Calculated properties

Ca2HfO4 (Pbam, no. 55) by r2SCAN → theoretical density 5.85 g/cm³, formation energy ΔEcp relative to the most competing phases 3 meV per atom, cohesive energy 6.67 eV per atom
Mn2Pt5Ge (Cmmm) by r2SCAN → average vacancy-set energy 0.98 eV